DFT results

- ordered SnS0.5Se0.5 (space group P4/mmm), -0.8% uniaxial strain parallel to [100]: GGA-PBE minimum optical phonon frequency ω_min at the Γ point (imaginary modes negative) -96.34 1/cm